Calculated properties

At the r2SCAN level, an In atom (neighbours O at 2.10, 2.11, 2.17, 2.27 and 2.35 Å; H at 1.89 Å; nearest metal Ga at 3.16 Å; 1.89 Å from the defect) at an O vacancy holding one H (charge +1; as H on metal; the missing O was bonded to 3 In and 1 Ga; nearest metals In at 2.2 Å, In at 2.2 Å, In at 2.2 Å, Ga at 2.3 Å and Ga at 4.0 Å) in a-InGaO (In:Ga = 2:1) (remark: such values missed their lab check, which had only other elements; a learned potential made the glass; the sign means little, as η is near 1) shows a ¹¹⁵In quadrupolar coupling constant C_Q of -175 MHz and an electric-field-gradient (EFG) asymmetry η of 0.90.

At the r2SCAN level, an In atom (with a share of the trapped electrons; neighbours O at 2.10, 2.16, 2.17, 2.23 and 2.36 Å; nearest metal In at 3.21 Å; 2.29 Å from the defect) at an O vacancy (charge 0; the missing O was bonded to 4 In; nearest metals In at 1.7 Å, In at 2.3 Å, In at 2.6 Å, In at 2.7 Å and Ga at 2.9 Å) in amorphous In-Ga oxide (In:Ga = 3:1) (remark: such values missed their lab check, which had only other elements; a learned potential made the glass; it may ionize in a larger cell) shows a ¹¹⁵In quadrupolar coupling constant C_Q of -226 MHz and an electric-field-gradient (EFG) asymmetry η of 0.73.

At the LAK on r²SCAN geometries level, an In atom (bonded to 5 O; to 6 O without the defect; 2.42 Å from the defect) at an O vacancy holding two H (charge +2; as one H on metal and a hydroxyl; the missing O was bonded to 4 In; nearest metals In at 1.9 Å, In at 2.4 Å, In at 2.5 Å, In at 2.9 Å and Zn at 3.5 Å) in a-InZnO (In:Zn = 2:1) (remark: such values missed their lab check, which had only other elements; a learned potential made the glass) shows a ¹¹⁵In quadrupolar coupling constant C_Q of 171 MHz.

At the r2SCAN level, an In atom (bonded to 5 O; to 6 O without the defect; 2.73 Å from the defect) at an O vacancy holding one H (charge +1; as H on metal; the missing O was bonded to 2 In, 1 Ga and 1 Zn; nearest metals Ga at 1.9 Å, Zn at 2.1 Å, In at 2.3 Å, In at 2.7 Å and In at 3.2 Å) in amorphous In-Ga-Zn oxide (In:Ga:Zn = 3:2:1) (remark: such values missed their lab check, which had only other elements; a learned potential made the glass) shows a ¹¹⁵In quadrupolar coupling constant C_Q of 190 MHz and an electric-field-gradient (EFG) asymmetry η of 0.87.

At the r²SCAN with semicore states level, an In atom (bonded to 6 O at 2.04 to 2.27 Å) in a-InZnO (In:Zn = 5:1) (pristine, quenched model 4) (remark: such values missed their lab check, which had only other elements; a learned potential made the glass; the sign means little, as η is near 1) shows a ¹¹⁵In quadrupolar coupling constant C_Q of 204 MHz.

According to r²SCAN with semicore states, an In atom (bonded to 6 O at 2.11 to 2.32 Å) in amorphous In-Ga-Zn-O (In:Ga:Zn = 4:1:1) (pristine, quenched model 7) (remark: such values missed their lab check, which had only other elements; a learned potential made the glass) has a ¹¹⁵In quadrupolar coupling constant C_Q of 146 MHz.

According to r2SCAN, an In atom (bonded to 5 O; 3.28 Å from the defect) at an O vacancy (charge +2; the missing O was bonded to 2 In and 1 Ga; nearest metals Ga at 1.3 Å, In at 2.4 Å, In at 2.5 Å, Zn at 2.9 Å and In at 3.3 Å) in amorphous In-Ga-Zn-O (In:Ga:Zn = 10:1:1) (remark: such values missed their lab check, which had only other elements; a learned potential made the glass; includes a lasting rearrangement of the glass) has a ¹¹⁵In quadrupolar coupling constant C_Q of 245 MHz and an electric-field-gradient (EFG) asymmetry η of 0.48.

According to LAK on r²SCAN geometries, an In atom (bonded to 5 O at 2.05 to 2.48 Å) in a-InGaO (In:Ga = 1:1) (pristine, quenched model 7) (remark: such values missed their lab check, which had only other elements; a learned potential made the glass) has a ¹¹⁵In quadrupolar coupling constant C_Q of 215 MHz.